Computed values

Crystal; Symmetry; Case; Functional; Result
C14H12Co3N2O12; P-1; evaluated at temperature T = 300 K; r2SCAN+rVV10; "cutoff frequency for 50% of the phonon heat transport in 100 nm grains 57 1/cm; cutoff frequency for 90% of the phonon heat transport in 100 nm grains 139 1/cm"
Na2PdF4; P21/c; -; HSE06; "high-frequency dielectric constant 2.21; RI 1.49; Δn 0.080; normal-incidence reflectance below the band gap 0.038; α_e 6.45 Å³ per formula unit"